Computed values

GGA-PBEsol gives a thin (110)-oriented layer of V<sub>2</sub>CB (parent-cubic {100} orientation, thickness of about 8 Å, with replacement of the outermost vanadium by chromium) an average DOS within approximately ±0.2 eV of the Fermi level of 0.693 states/eV per atom and a largest local magnetic moment (spin contribution) of 0.032 μ_B.
GGA-PBE predicts that a (0001)-oriented surface of α-Ti (film 18.3 angstroms in thickness) has an average DOS within approximately ±0.2 eV of the Fermi level of 1.370 states/eV per atom.
GGA-PBEsol predicts that a (010)-oriented surface of orthorhombic NiSi [Pmmn] (film 9.8 angstroms in thickness) has an average DOS within approximately ±0.2 eV of the Fermi level of 0.357 states/eV per atom.
PBE+D3(BJ) predicts that a two-dimensional structure of rhombohedral SbGaSe<sub>2</sub>Te [R3m] (thickness of 2 layers) (remark: doubtful) has an average DOS within approximately ±0.2 eV of the Fermi level of 0.162 states/eV per atom.
RPBE gives a (010)-oriented surface of orthorhombic TiIrO<sub>4</sub> [Cmmm] (film 9.7 angstroms in thickness) an average DOS within approximately ±0.2 eV of the Fermi level of 0.476 states/eV per atom.
GGA-PBEsol gives rhombohedral WTi<sub>3</sub>C<sub>4</sub> [R-3m] an average DOS within approximately ±0.2 eV of the Fermi level of 0.274 states/eV per atom.
GGA-PBEsol gives a (10-11)-oriented surface of hexagonal NbB<sub>2</sub> (film 16.6 angstroms in thickness) an average DOS within approximately ±0.2 eV of the Fermi level of 0.275 states/eV per atom.
LDA gives trigonal VS<sub>2</sub> [P-3m1] an average DOS within approximately ±0.2 eV of the Fermi level of 0.654 states/eV per atom and a mean Fermi speed of 3.589 10⁵ m/s.
LDA gives a (111)-oriented surface of fcc Au (film 4.7 angstroms in thickness) an average DOS within approximately ±0.2 eV of the Fermi level of 0.306 states/eV per atom.
optB86b-vdW predicts that the (0001) surface of Pt2Al3 [P-3m1] (5.2 Å film) has an average DOS within approximately ±0.2 eV of the Fermi level of 0.318 states/eV per atom.
GGA-PBE predicts that the (100) surface of D022 NbPd3 [I4/mmm] (3.9 Å film) has an average DOS within approximately ±0.2 eV of the Fermi level of 1.172 states/eV per atom.
r²SCAN predicts that trigonal Pd<sub>5</sub>Ni [P-3m1] has an average DOS within approximately ±0.2 eV of the Fermi level of 0.980 states/eV per atom, a spin polarization near E<sub>F</sub> of -52.31 % and a largest local magnetic moment (spin contribution) of 1.164 μ_B.
GGA-PBE predicts that a (010)-oriented surface of monoclinic Ti<sub>2</sub>PtNiSi<sub>2</sub> [P2<sub>1</sub>/m] (film 5.6 angstroms in thickness) has an average DOS within approximately ±0.2 eV of the Fermi level of 0.972 states/eV per atom.
LDA predicts that a (0001)-oriented surface of rhombohedral BaPb<sub>3</sub> [R-3m] (film 22.6 angstroms in thickness) has an average DOS within approximately ±0.2 eV of the Fermi level of 0.495 states/eV per atom.
vdW-DF-C09 predicts that the (110) surface of Hf3TiC2N2 [P4mm] (11.4 Å film) has an average DOS within approximately ±0.2 eV of the Fermi level of 0.237 states/eV per atom.
GGA-PBE predicts that a thin (001)-oriented layer of Ta<sub>2</sub>VC<sub>3</sub> (parent-cubic {110} orientation, thickness of about 14 Å, with replacement of the outermost tantalum by niobium) has an average DOS within approximately ±0.2 eV of the Fermi level of 0.581 states/eV per atom.
GGA-PBEsol predicts that a (11-20)-oriented surface of hexagonal RuIr [P-6m2] (film 8.1 angstroms in thickness) has an average DOS within approximately ±0.2 eV of the Fermi level of 1.522 states/eV per atom.
GGA-PBEsol gives tetragonal NiIn<sub>2</sub> [I4/mcm] (remark: doubtful) an average DOS within approximately ±0.2 eV of the Fermi level of 0.438 states/eV per atom.
LDA predicts that orthorhombic HfTa<sub>2</sub>Si<sub>6</sub> [C222] has an average DOS within approximately ±0.2 eV of the Fermi level of 0.211 states/eV per atom.
GGA-PBEsol predicts that a (100)-oriented surface of orthorhombic ordered PtGe<sub>0.5</sub>Si<sub>0.5</sub> [Pmma] (film 7.4 angstroms in thickness) has an average DOS within approximately ±0.2 eV of the Fermi level of 0.267 states/eV per atom.
GGA-PBE predicts that a (001)-oriented surface of monoclinic Pt<sub>3</sub>Au [C2/c] (film 4.6 angstroms in thickness) has an average DOS within approximately ±0.2 eV of the Fermi level of 1.482 states/eV per atom.
GGA-PBE predicts that a (111)-oriented surface of cubic Pd<sub>3</sub>In [Pm-3m] (film 9.1 angstroms in thickness) has an average DOS within approximately ±0.2 eV of the Fermi level of 0.758 states/eV per atom.
GGA-PBE gives CoAuSb4 [P2/m] an average DOS within approximately ±0.2 eV of the Fermi level of 0.420 states/eV per atom.
PW91 predicts that a thin (111)-oriented layer of Co (around 8 angstroms thick, outermost cobalt swapped out for gold) has an average DOS within approximately ±0.2 eV of the Fermi level of 0.412 states/eV per atom, a spin polarization near E<sub>F</sub> of -38.43 % and a largest local magnetic moment (spin contribution) of 1.701 μ_B.
LDA gives a two-dimensional structure of hexagonal NbS<sub>2</sub> [P6<sub>3</sub>/mmc] (thickness of 2 layers) an average DOS within approximately ±0.2 eV of the Fermi level of 0.827 states/eV per atom.
LDA gives a (010)-oriented surface of orthorhombic SrZn<sub>2</sub>Si<sub>2</sub> [Imm2] (film 4.4 angstroms in thickness) (remark: doubtful) an average DOS within approximately ±0.2 eV of the Fermi level of 0.567 states/eV per atom.
r2SCAN+rVV10 predicts that a (110)-oriented surface of orthorhombic CoNiSi<sub>2</sub> [Pmm2] (film 4.3 angstroms in thickness) has an average DOS within approximately ±0.2 eV of the Fermi level of 0.482 states/eV per atom, a spin polarization near E<sub>F</sub> of -28.03 % and a largest local magnetic moment (spin contribution) of 0.972 μ_B.
GGA-PBE gives a two-dimensional structure of 1T-TiSe<sub>2</sub> (thickness of 4 layers) an average DOS within approximately ±0.2 eV of the Fermi level of 0.299 states/eV per atom.
r²SCAN predicts that a (010)-oriented surface of orthorhombic TaW [Cmmm] (film 6.9 angstroms in thickness) has an average DOS within approximately ±0.2 eV of the Fermi level of 0.879 states/eV per atom.
r²SCAN gives a (100)-oriented surface of tetragonal LaNi<sub>2</sub>SnSi [I4mm] (film 8.5 angstroms in thickness) an average DOS within approximately ±0.2 eV of the Fermi level of 0.584 states/eV per atom.
PBE+rVV10L gives trigonal TaMoN<sub>2</sub> [P-3m1] an average DOS within approximately ±0.2 eV of the Fermi level of 0.401 states/eV per atom and a mean Fermi speed of 6.029 10⁵ m/s.
GGA-PBE gives a (001)-oriented surface of C11b WSi<sub>2</sub> (film 3.9 angstroms in thickness) an average DOS within approximately ±0.2 eV of the Fermi level of 1.117 states/eV per atom.